DFT results

r2SCAN+rVV10 gives the reaction SiMe3(NMe2) → SiMe3* + NMe2* (dissociative adsorption) on bare m-ZrO2(-111) (1.33 nm² surface cell) a net charge of the reacting Zr atom from Bader analysis of the transition state of 2.66 e, a net charge of the reacting O atom from Bader analysis of the transition state of -1.48 e, a net charge of the reacting Si atom from Bader analysis of the transition state of 2.98 e and a net charge of the reacting N atom from Bader analysis of the transition state of -1.33 e.